{"formula": "wurtzite AlN", "case": "magnesium replacing aluminum neighboring magnesium replacing aluminum, charge -1, spin 1/2, about Cs symmetry, nucleus: Mg with 4 N at 2.00 to 2.07 Å, part of the defect, 2.07 Å from the atom with the most spin", "xc": "HSE06", "²⁵Mg nuclear quadrupole coupling constant [MHz]": 9.48, "EFG asymmetry parameter η": 0.76, "Voronoi spin population of the atom [electrons]": 0.009, "s-projected spin magnetization within the atom's PAW sphere [electrons]": -0.002, "l = 1 component of the spin population in the atom's PAW sphere [electrons]": 0.003, "d-orbital spin population in the atom's PAW sphere [electrons]": 0.003}